atomic H adsorbed on α-cristobalite SiO2(101) with 4.9 NH2 per nm², adsorbate surface density 0.61 × 10¹⁸ m⁻² / r²SCAN+rVV10 (remark: the surface is metastable, as it has a lower form) / deformation energy of the surface: 0.72 eV / interaction energy of the deformed adsorbate and surface: -0.87 eV / nonlocal dispersion term of the adsorption energy: -0.11 eV / zero-point energy change on adsorption: 0.32 eV / highest harmonic wavenumber of the adsorbate: 2974 cm-1
low-density amorphous structure of InGaZnO4 at 4.75 grams per cubic centimetre, Zn atom (bonded to 3 O at 1.84 to 1.91 Å), defect-free quenched configuration #3 / HSE06 on r²SCAN geometries (remark: such values missed their lab check; a learned potential made the glass) / quadrupole coupling C_Q of ⁶⁷Zn: 52.4 MHz
gaseous MoI3⁻, quintet, anion of: molybdenum triiodide / ωB97X-D3(BJ) / zero-point energy: 0.046 eV
freestanding 6-cation-layer (-201) slab cleaved from bulk C2/m β-Ga2O3, planes indexed in a 12.2 × 3.0 × 5.8 Å lattice, (2×1) surface mesh, loading of 6 H2O/45 Å² on each face / r²SCAN+rVV10 (remark: not checked against measurements) / mean Bader charge of H2O bound to no cations (at the surface): 0.00 e
Mo(110), with half a layer of O in threefold hollows (2×1), Si atom (in C6H16NSi; bonded to 2 H and N, and to O of the surface) of reacted SiH3(NiPr2) (split into C6H16NSi (on O) and H (on Mo)), coverage 0.89 per nm² / r²SCAN+rVV10 (remark: other products may be lower) / bond length Si-H: 1.48 Å / bond length Si-N: 1.69 Å / bond length Si-O (to the surface): 1.70 Å / height above the adsorbate-free surface's top heavy atom: 1.9 Å
amorphous In-Ga-Zn oxide (In:Ga:Zn = 1:4:1), O atom (bonded to 2 Ga and 1 Zn; 3.18 Å from the defect) at an O vacancy (charge +2; the missing O was bonded to 1 In and 2 Ga; nearest metals Ga at 2.4 Å, In at 2.5 Å, Ga at 2.9 Å, Ga at 2.9 Å and Ga at 3.3 Å) / DFT (r2SCAN) (remark: such values missed their lab check; a learned potential made the glass) / quadrupole coupling C_Q of ¹⁷O: 5.95 MHz / field-gradient asymmetry η: 0.18
sublimation In2(dmap)2(Me)4(s) → In2(dmap)2(Me)4(g), molecular solid with P21/c symmetry, 4-formula-unit primitive cell, idealized ordered version of a disordered crystal / rev-vdW-DF2 (remark: this method missed its lab check on differences between like compounds; this functional's sublimation energies depend on the pseudopotentials) / static sublimation energy (no vibrations): 123.4 kJ/mol / sublimation enthalpy at 298 K (estimated as the static energy minus 2RT): 118.4 kJ/mol / energy to separate the crystal into unrelaxed molecules: 126.6 kJ/mol / energy change of a free molecule on relaxing from its shape in the crystal: -3.2 kJ/mol
CoSi2(111) without adsorbates, its outer trilayer consisting of one Co plane between two Si planes, surface Si atom (bonded to 3 Co and Si, and to O of the adsorbate; level with the adsorbate-free surface's top heavy atom) beside intact adsorbed CO2, adsorbed at a surface density of 0.91 × 10¹⁴ per cm² / RPBE ΔSCF on r²SCAN+rVV10 geometries (remark: its lab check passed, but had no case like this) / core-level Si 2p3/2 binding energy (from the Fermi level, calibrated to one measured line): 99.81 eV / core-level Si 2p3/2 binding-energy shift (relative to the substrate's own line): 0.31 eV
N DB with two Si back bonds near the Si3N4/Al0.25Ga0.75N interfaces on the polar faces, 3.3 Å into the amorphous Si3N4 from interface 1, the metal face, (0001), of Al0.25Ga0.75N against Si3N4, total charge 0, reaction: N• + H2 → N-H + H / r²SCAN+rVV10 (remark: one path at one site in one model; not checked against measurements) / forward barrier: 0.18 eV / reverse barrier: 0.70 eV / reaction energy (final less initial state): -0.52 eV
gas-phase dissociative ionization e⁻ + Nb(NtBu)H2 → NbH2 + NtBu⁺ (rearranged) + 2 e⁻ / r²SCAN-D4//ωB97X-D3(BJ) (remark: not checked against measurements) / thermochemical threshold energy at 0 K: 11.45 eV
pristine Ru(0001), adsorbed product of the step TiCl3* → TiCl2* + Cl* (earlier: TiCl4 dissociates at its bond to Cl), adsorbed at a surface density of 0.99 × 10¹⁴ per cm² / r²SCAN on r²SCAN+rVV10 geometries (remark: the product may have lower forms) / work function with the adsorbate: 4.74 eV
nickel cluster (n = 3) on a monolayer MoSe2 support / r²SCAN+rVV10 (remark: this method missed its lab check; reactions weren't searched for, so a lower one may exist) / energy of a form that breaks surface bonds, relative to the lowest intact form: -1.47 eV
gas-phase dissociative electron attachment e⁻ + IrCp(thf) → IrCp⁻ + THF, thf: tetrahydrofuran / ωB97M-V//ωB97X-D3(BJ) (remark: not checked against measurements; a ground state's spin is unsure) / thermochemical threshold energy at 0 K: 0.13 eV
diamond cubic Si (space group Fd-3m), C on Si's site next to interstitial N, charge +1, Cs symmetry, atom: the defect's C, with 4 Si as neighbours / DFT (r2SCAN) / on-site force constant (stiffest axis, with all other atoms held): 19.2 eV/Å² / on-site force constant (middle axis, with all other atoms held): 12.4 eV/Å² / on-site force constant (softest axis, with all other atoms held): 11.3 eV/Å²
H2O adsorbed on Ni/Si-terminated NiSi(010) (axes b < a < c) / detailed balance with unit sticking on r²SCAN+rVV10//rev-vdW-DF2 (remark: the same calculation in rev-vdW-DF2 missed its lab check on binding energies) / log10 of the desorption rate constant in s⁻¹ (200 °C): 8.1 / log10 of the desorption rate constant in s⁻¹ (300 °C): 9.4 / log10 of the desorption rate constant in s⁻¹ (400 °C): 10.3
the aqueous cleavage of the Si-O bond of Si(CH3)(OH)2-OSiH3 (a cluster model of a low-k organosilicate) by H2F3⁻, 3 further explicit waters, etchant at 1 mol/L, associative path / r²SCAN-D4/SMD//B3LYP-D4 (remark: this method missed its lab check; the change with temperature is unreliable) / log10 of the Eyring rate per bond in s⁻¹ (80 °C, 1 mol/L of etchant): 3.8
180° domain wall parallel to (10-10) in Al0.574Mg0.213Zr0.213N (wurtzite, P6_3mc), zigzag inversion domain boundary (IDB*), single random configuration of 216 sites / r²SCAN+rVV10 (remark: not checked against measurements; the path didn't fully converge) / mean barrier for the wall to move one step, held flat: 230 mJ/m²
gaseous Al(OEt)⁺, doublet, cation of: ethoxoaluminium / ωB97X-D3(BJ) / Al-O distance: 1.597 Å
a 5-atom Co cluster on bare TiN(111), ending in Ti, unreacted with the surface / RPBE (remark: the same calculation in r2SCAN+rVV10 missed its lab check; the slab's magnetism may be an artefact) / energy of the heaped or upright form less the flat-lying form: 1.52 eV
tetragonal P42/nmc phase of Hf0.5Zr0.5O2 with Gd (6.25% of cation sites) and Ce (3.12% of cation sites), charge-balanced by vacancies on 1.56% of the O sublattice, fully relaxed, single Zr15Hf14Gd2CeO63 SQS / DFT (LDA) (remark: not checked against measurements) / shortest edge of the pseudocubic cell: 5.053 Å / middle edge of the pseudocubic cell: 5.071 Å / longest edge of the pseudocubic cell: 5.100 Å
zinc-blende InAs (space group F-43m), Ti on In's site, charge +1, no free-carrier scattering, 1e20 defects/cm³ / r²SCAN + T-matrix and Boltzmann transport (remark: this method missed its lab check on dopants that give free carriers; the defect's scattering is probably a little low; the host's gap nearly or wholly closes in this functional) / reduction of the lattice thermal conductivity at 300 K: 34 % / added thermal resistivity at 300 K: 21 m K/kW
gaseous GaH2(NEt2), name: (diethylamido)dihydridogallium / ωB97X-D3(BJ) / Hirshfeld charge on the Ga atom: 0.40 e / Hirshfeld charge on each lone H on the central Ga: -0.13 e / Hirshfeld charge on the diethylamido ligand: -0.15 e
amorphous HfO2 between TiN(001) electrodes with 5.2 more O per nm², Ti atom (bonded to 1 F at 1.92 Å and 5 N at 2.08 to 2.17 Å; bonded to the added F; in the electrode's outer plane) at F on O's site (1.9 Å into the amorphous HfO2 from the electrode's outer plane) in a stack / DFT (r2SCAN) (remark: one small model of the interface; the stack has a lower, rebuilt form) / Bader charge of Ti (ground state): 2.06 e
the asymmetric 82° grain boundary (-5 5 -6)/(2 1 -1) in θ-CuAl2 / DFT (r2SCAN) (remark: not checked against measurements; sensitive to the k-points) / grain boundary energy: 0.31 J/m²
CoCp2 adsorbed on Co(0001) / rev-vdW-DF2 / zero-point energy change on adsorption: 0.08 eV / net Bader charge on the adsorbate: 0.36 e / work function change on adsorption (one adsorbate per 1.33 nm²): -1.78 eV / highest harmonic wavenumber of the adsorbate: 3159 cm-1
clean germanium (001) surface with a 2×1 reconstruction, reaction As (adatom) + Ge (top layer) → As (top layer) + Ge (adatom) (an adatom's exchange into the top layer), 2.56 nm² surface cell / transition-state theory on r²SCAN+rVV10 (remark: not checked against measurements) / log10 of the rate constant of crossing the barrier in s⁻¹ (300 °C): 3.9 / log10 of the rate constant of crossing the barrier in s⁻¹ (400 °C): 5.2 / log10 of the rate constant of crossing the barrier in s⁻¹ (500 °C): 6.2
Pt(MeCp)Me3 adsorbed on β-Si3N4(0001) with 6.0 OH and 6.0 NH per nm², coverage 0.67 per nm², intact / r²SCAN+rVV10 (remark: the surface is metastable, as it has a lower form) / deformation energy of the surface: 0.16 eV / deformation energy of the adsorbate: 0.06 eV / interaction energy of the deformed adsorbate and surface: -0.87 eV / nonlocal dispersion term of the adsorption energy: -0.46 eV
InCl(NH2) → InCl + NH2 (gas phase) / PBE0-D3(BJ)//ωB97X-D3(BJ) (remark: not checked against measurements) / bond dissociation energy at 0 K: 0.93 eV
single Au atom on suspended single-layer 1T-HfS2 with one V_S in the top face / RPBE on r²SCAN+rVV10 geometries (remark: the same calculation in r2SCAN+rVV10 missed its lab check) / binding energy (at its deepest site, against the free atom, positive if bound): 3.36 eV / energy relative to the free atom (at the transition state for passing through): 0.13 eV / energy relative to an adatom on the pristine sheet (at its deepest site): -3.03 eV / energy relative to an adatom on the pristine sheet (at the transition state for passing through): 0.45 eV
4H-SiC (space group P6₃mc) in which Al replaces 2.08% of the C atoms (1.0×10²¹ cm⁻³), neutral dopant in a periodic supercell, hexagonal site with 4 Si neighbors, undoped r2SCAN lattice parameters, 3m site symmetry, without SOC / LAK on r²SCAN geometries (remark: not checked against measurements; another form is close in energy, and other methods may prefer it) / shift of the conduction band edge on doping (aligned at the host's cores): -0.028 eV / spectral weight kept by the conduction band edge: 96 % / share of the conduction band edge on Al: 2.0 % / spin splitting of the conduction band edge (minority minus majority): 0.015 eV
4-layer stack of WSi2N4 in AbBcBbA BcCaCcB CaAbAaC AbBcBbA stacking, stacking notation starts at the bottom, capitals mark anions / optB86b-vdW (remark: not checked against measurements) / valence band maximum relative to the vacuum above: -4.880 eV / conduction band minimum relative to the vacuum above: -3.233 eV
interstitial H near the interface between nitrided SiO2 and the polar faces of 4H-SiC, 1.0 Å into the 4H-SiC from interface 1, the Si face, (0001), of 4H-SiC against nitrided SiO2, bonded to 1 C + 1 Si at charge +1, bonded to 2 Si at charge -1 / HISS (remark: one site in one model; a metastable level in HSE06; the same calculation in HSE06 missed its lab check) / transition level above valence band of 4H-SiC (+1/0): 2.55 eV